First-principles data

| Crystal | Functional | Shear modulus [GPa] | Young's modulus [GPa] | observed |
|---|---|---|---|---|
| θ-Al2O3 | r2SCAN | 113 | 287 | Al2O3 (corundum, R-3c): shear modulus = 163 GPa (polycrystal, 298 K); Al2O3 (phase not stated): Young's modulus = 400 GPa (platelets) |